{"formula": "bare, unpassivated (110) GaAs", "case": "surface As atom (bonded to 3 Ga, and to Mo of the adsorbate; 0.3 Å below the adsorbate-free surface's top heavy atom) beside intact adsorbed MoO2Cl2, surface concentration Γ = 0.74 nm⁻²", "xc": "HSE06 ΔSCF on r²SCAN+rVV10 geometries", "remark": "its lab check passed, but had no case like this; its calibration, in a metal, may not carry over", "binding energy Eb of the arsenic 3d5/2 level with respect to the vacuum level of the surface without adsorbates (calibrated to one measured line) [eV]": 46.09}